BaTiP2O8 (space group P-3) | PBEsol | average volume per atom 13.4 A^3/atom
hexagonal close-packed aluminium(10-11) slab, 10.9 Å thick | r2SCAN+D3(BJ)-ATM | D(E) averaged from about 0.2 eV below to about 0.2 eV above E_F 0.453 states/eV per atom
Mg2Hf2Pt3 (space group R3m), neutral platinum monovacancy (VPt) (site 1 of 3), calculated in a cell of 28 atoms | rev-vdW-DF2 | calculated HOMO-LUMO gap 0.000 eV
LaYSbO2(100) slab (space group I4mm), 7.8 Å thick | HSE06 (remark: doubtful: it includes the strain energy of another functional's geometry) | specific surface energy 0.84 J/m²
Li2TlAsSe3S (space group Cm) | SevenNet-0 (machine-learned potential) (remark: doubtful: it relaxed to a cell whose proportions differ from the given one's by over 8%) | average volume per atom 25.1 A^3/atom
Pd2OCl2 (palladium(II) oxide chloride) (space group I4_1/amd), neutral chlorine monovacancy (VCl), calculated in a cell of 30 atoms | LDA (remark: doubtful: the moment doesn't fit the electron count, so bands are partly filled on this k-mesh) | total spin magnetic moment of the cell 0.517 μ_B | largest atomic spin magnetic moment 0.145 μ_B
CaBi2O6 (space group P-31m), neutral oxygen monovacancy (VO), 27-site supercell, all Δμ = 0 relative to the elemental phases | LAK (remark: doubtful: it includes the strain energy of another functional's geometry) | E_form 1.81 eV
RbC (space group Pnma), neutral H interstitial, 32-atom cell, Rb-rich | r²SCAN | E_form 1.11 eV
Zr2NiAl8 (space group P4/mmm), neutral zirconium interstitial (Zr_i), calculated in a cell of 44 atoms | r2SCAN+rVV10 | D(E) averaged from about 0.4 eV below to about 0.4 eV above E_F 0.359 states/eV per atom
YAuGa6 (space group P4/mmm), neutral C interstitial, 32-atom cell | r²SCAN | largest displacement of a host atom 0.112 Å
TaV2N (space group C2/m), (001) surface, 11.3 Å film | PBEsol | D(E) averaged from about 0.2 eV below to about 0.2 eV above E_F 0.791 states/eV per atom | spin polarisation near the Fermi level -13.45 %
Mg3S2Se(010) slab (space group Cc), 18.3 Å thick | PET-MAD-S 1.6+D3(BJ) (machine-learned potential) | specific surface energy 0.75 J/m²
Mg2CdZn2Se5 (space group I-4m2), neutral cadmium on the zinc site (CdZn), calculated in a cell of 30 atoms | DD-PBE0 | calculated maximum bandgap in the neighbourhood of the Fermi energy 2.610 eV | calculated HOMO-LUMO gap 2.610 eV
TiIr4Al5(110) slab (space group P4/mmm), 8.3 Å thick | r²SCAN | specific surface energy 2.13 J/m²
YPt4Ge(001) slab (space group Pmma), 20.5 Å thick | HISS | E_vac − E_F 3.86 eV
In2Ga4PAs5 (space group P3m1), neutral arsenic on the gallium site (AsGa) (site 3 of 4), calculated in a cell of 36 atoms | DD-r2SCANH | calculated HOMO-LUMO gap 0.458 eV | total spin magnetic moment of the cell 0.000 μ_B | largest atomic spin magnetic moment 0.000 μ_B